r2SCAN gives NaSrBr3 (Cmcm) an energy of formation of -2.2 eV per atom.
optB86b-vdW predicts that NbTe5 (Cmcm) has an energy of formation of -0.2 eV per atom.
r2SCANh predicts that LaSc17Ir6O36 (P1) has an energy of formation of -3.1 eV per atom.
r2SCAN+rVV10 predicts that double perovskite Ba2ScNbO6 has an energy of formation of -3.5 eV per atom.